Simulation summary

compound; space group; system; functional; remark; formation energy E_f [eV]
Sc4AgCu2Zn; R-3m; neutral Zn monovacancy, relative to the pure elements, supercell of 32 atoms; HSE06; doubtful: it includes the strain energy of another functional's geometry; 1.5
Pt7PdGe3Si5; Pm; neutral Si monovacancy (site 3 of 5), relative to the pure elements, supercell of 32 atoms; MS-PBEl; doubtful: it includes the strain energy of another functional's geometry; 1.3
YAsTe; P4/nmm; neutral antisite Y on the Te sublattice, relative to the pure elements, supercell of 48 atoms; r2SCAN; doubtful: the cells may differ in a second way, such as a distortion that only some of them made, so their differences needn't come from the stated change; 0.8
AuAlS2; P42/m; neutral Al monovacancy, relative to the pure elements, supercell of 32 atoms; PBEsol; -; 5.5
Sc5As3; P63/mcm; neutral As interstitial, 32-atom cell, As-rich; MS1; doubtful: it includes the strain energy of another functional's geometry; -1.1
IrNiCu2Al4; Cmm2; neutral Ni monovacancy, relative to the pure elements, supercell of 32 atoms; AM05; doubtful: it includes the strain energy of another functional's geometry; 2.0
YRuZn2; I4/mmm; neutral Ru monovacancy, relative to the pure elements, supercell of 32 atoms; r2SCAN; -; 1.1
Ga4Al3P7; Imm2; neutral Al monovacancy (site 2 of 2), relative to the pure elements, supercell of 28 atoms; PBEsol; doubtful; 4.8
YNi4In; F-43m; neutral Y monovacancy, relative to the pure elements, supercell of 24 atoms; PET-OMat-S (machine-learned potential); -; 2.9
Sn4S3Se3Te2; Pm; neutral antisite Sn on the Te sublattice (site 2 of 2), relative to the pure elements, supercell of 24 atoms; r2SCAN+D3(BJ); doubtful: a reported test of magnetic order or of stability may not show what is said of it; 0.5
CaIn6Sn; P4/mmm; neutral In monovacancy (site 2 of 2), relative to the pure elements, supercell of 32 atoms; TM; doubtful: it includes the strain energy of another functional's geometry; 1.0
CoPt4Ni3Si4; Pm; neutral Pt monovacancy (12-fold site), relative to the pure elements, supercell of 24 atoms; r2SCAN; -; 1.3